Calculated properties

low-density amorphous InGaZnO4 (4.75 g/cm³), O atom (bonded to 1 In, 1 Ga and 1 Zn; 3.14 Å from the defect) at interstitial H (charge -1; as H on metal; nearest metals Zn at 1.7 Å, In at 2.2 Å, In at 2.2 Å, Ga at 2.9 Å and In at 3.3 Å) by r2SCAN (remark: such values missed their lab check; a learned potential made the glass; usually not the lowest form at this charge; includes a lasting rearrangement of the glass) → quadrupole coupling C_Q of ¹⁷O 4.39 MHz, field-gradient asymmetry η 0.35
non-crystalline In2O3, O atom (bonded to 4 In; 3.03 Å from the defect) at an O vacancy holding one H (charge -1; as H on metal; the missing O was bonded to 3 In; nearest metals In at 2.1 Å, In at 2.4 Å, In at 2.5 Å, In at 3.2 Å and In at 3.6 Å) by LAK on r2SCAN geometries (remark: such values missed their lab check; a learned potential made the glass; it may ionize in a larger cell; metals trap two of the electrons, and in HSE06 such forms are almost never as stable as charge +1; includes a lasting rearrangement of the glass) → quadrupole coupling C_Q of ¹⁷O -2.73 MHz
amorphous In-Ga-Zn oxide (In:Ga:Zn = 1:1:2), O atom (bonded to 1 Ga and 3 Zn; 3.02 Å from the defect) at an O vacancy holding one H (charge +1; as H on metal; the missing O was bonded to 1 In and 2 Zn; nearest metals Zn at 1.8 Å, In at 2.0 Å, Zn at 2.8 Å, Zn at 2.9 Å and Zn at 3.0 Å) by HSE06 on r2SCAN geometries (remark: such values missed their lab check; a learned potential made the glass) → quadrupole coupling C_Q of ¹⁷O 3.60 MHz
In-Ga-Zn oxide (amorphous, 2:2:1 metal atomic ratio), O atom (bonded to 1 In and 2 Ga at 1.85 to 2.15 Å), quenched structure 5, no defects by LAK on r2SCAN geometries (remark: such values missed their lab check; a learned potential made the glass) → quadrupole coupling C_Q of ¹⁷O 5.13 MHz
amorphous GaZnO_x (Ga/Zn = 1/1), O atom (bonded to 1 Ga and 3 Zn at 1.89 to 2.08 Å), quenched structure 1, no defects by HSE06 on r2SCAN geometries (remark: such values missed their lab check; a learned potential made the glass; the sign means little, as η is near 1) → quadrupole coupling C_Q of ¹⁷O 3.21 MHz
In-Ga-Zn oxide (amorphous, 1:2:1 metal atomic ratio), O atom (bonded to 1 In and 2 Ga; to 1 In and 3 Ga without the defect; 1.55 Å from the defect) at interstitial H (charge -1; as a hydroxyl; nearest metals Ga at 2.4 Å, In at 2.5 Å, Ga at 2.8 Å, Ga at 2.9 Å and In at 3.0 Å) by HSE06 on r2SCAN geometries (remark: such values missed their lab check; a learned potential made the glass; it may ionize in a larger cell; metals trap two of the electrons, and in HSE06 such forms are almost never as stable as charge +1; includes a lasting rearrangement of the glass) → quadrupole coupling C_Q of ¹⁷O -3.73 MHz
In-Ga-Zn oxide (amorphous, 1:4:1 metal atomic ratio), O atom (bonded to 2 Ga and 2 Zn; 3.61 Å from the defect) at interstitial H (charge -1; as a hydroxyl; nearest metals Ga at 2.4 Å, Ga at 2.4 Å, Ga at 2.5 Å, In at 2.7 Å and In at 2.9 Å) by LAK on r2SCAN geometries (remark: such values missed their lab check; a learned potential made the glass; metals trap two of the electrons, and in HSE06 such forms are almost never as stable as charge +1; includes a lasting rearrangement of the glass) → quadrupole coupling C_Q of ¹⁷O 2.68 MHz
In-Ga-Zn oxide (amorphous, 1:3:6 metal atomic ratio), O atom (bonded to 1 In, 1 Ga and 2 Zn; 2.56 Å from the defect) at an O vacancy holding one H (charge -1; as H on metal; the missing O was bonded to 1 Ga and 2 Zn; nearest metals Ga at 1.5 Å, Zn at 1.7 Å, Zn at 1.8 Å, Zn at 2.7 Å and Ga at 3.3 Å) by LAK on r2SCAN geometries (remark: such values missed their lab check; a learned potential made the glass; metals trap two of the electrons, and in HSE06 such forms are almost never as stable as charge +1) → quadrupole coupling C_Q of ¹⁷O -2.45 MHz
amorphous InGaO_x (In/Ga = 1/2), O atom (bonded to 1 In and 2 Ga at 1.81 to 2.28 Å), quenched structure 1, no defects by LAK on r2SCAN geometries (remark: such values missed their lab check; a learned potential made the glass) → quadrupole coupling C_Q of ¹⁷O 5.69 MHz
In-Ga-Zn oxide (amorphous, 4:1:1 metal atomic ratio), O atom (bonded to 4 In; 2.94 Å from the defect) at an O vacancy holding two H (charge +2; as one H on metal and a hydroxyl; the missing O was bonded to 3 In and 1 Zn; nearest metals Zn at 1.9 Å, In at 2.1 Å, In at 2.2 Å, In at 2.4 Å and In at 3.6 Å) by r2SCAN (remark: such values missed their lab check; a learned potential made the glass) → quadrupole coupling C_Q of ¹⁷O 1.86 MHz, field-gradient asymmetry η 0.45
In-Ga-Zn oxide (amorphous, 2:1:2 metal atomic ratio), O atom (bonded to 2 Ga and 1 Zn; 3.02 Å from the defect) at an O vacancy holding one H (charge +1; as H on metal; the missing O was bonded to 1 In, 1 Ga and 2 Zn; nearest metals Zn at 2.0 Å, Zn at 2.0 Å, Ga at 2.2 Å, In at 2.9 Å and Zn at 3.1 Å) by LAK on r2SCAN geometries (remark: such values missed their lab check; a learned potential made the glass; includes a lasting rearrangement of the glass) → quadrupole coupling C_Q of ¹⁷O 5.43 MHz
In-Ga-Zn oxide (amorphous, 2:1:1 metal atomic ratio), O atom (bonded to 1 Ga and 3 Zn; 2.82 Å from the defect) at interstitial H (charge -1; as H on metal; nearest metals Ga at 1.7 Å, Ga at 1.7 Å, Ga at 2.8 Å, Ga at 3.1 Å and Zn at 3.3 Å) by LAK on r2SCAN geometries (remark: such values missed their lab check; a learned potential made the glass; usually not the lowest form at this charge; the sign means little, as η is near 1) → quadrupole coupling C_Q of ¹⁷O 2.10 MHz
In-Ga-Zn oxide (amorphous, 5:1:6 metal atomic ratio), O atom (bonded to 2 In and 1 Zn; 3.36 Å from the defect) at interstitial H (charge -1; as a hydroxyl; nearest metals Zn at 2.3 Å, Zn at 2.4 Å, Zn at 2.8 Å, Zn at 2.8 Å and In at 2.8 Å) by r2SCAN (remark: such values missed their lab check; a learned potential made the glass; it may ionize in a larger cell; metals trap two of the electrons, and in HSE06 such forms are almost never as stable as charge +1; includes a lasting rearrangement of the glass) → quadrupole coupling C_Q of ¹⁷O -5.20 MHz, field-gradient asymmetry η 0.76
amorphous InGaO_x (In/Ga = 1/5), O atom (bonded to 3 Ga; 2.51 Å from the defect) at an O vacancy (charge +2; the missing O was bonded to 3 Ga; nearest metals Ga at 2.1 Å, Ga at 2.6 Å, Ga at 2.7 Å, Ga at 3.1 Å and Ga at 3.4 Å) by HSE06 on r2SCAN geometries (remark: such values missed their lab check; a learned potential made the glass; includes a lasting rearrangement of the glass) → quadrupole coupling C_Q of ¹⁷O 7.04 MHz
non-crystalline Ga2O3, O atom (bonded to 3 Ga at 1.85 to 1.93 Å) (the lower in coupling of 2 such), quenched structure 3, no defects by r2SCAN with semicore states (remark: such values missed their lab check; a learned potential made the glass) → quadrupole coupling C_Q of ¹⁷O 5.50 MHz
amorphous InZnO_x (In/Zn = 1/2), O atom (bonded to 2 In and 2 Zn; 3.56 Å from the defect) at an O vacancy holding one H (charge -1; as H on metal; the missing O was bonded to 2 In and 2 Zn; nearest metals Zn at 1.9 Å, Zn at 2.0 Å, In at 2.2 Å, In at 2.4 Å and Zn at 3.3 Å) by HSE06 on r2SCAN geometries (remark: such values missed their lab check; a learned potential made the glass; it may ionize in a larger cell; metals trap two of the electrons, and in HSE06 such forms are almost never as stable as charge +1) → quadrupole coupling C_Q of ¹⁷O -2.21 MHz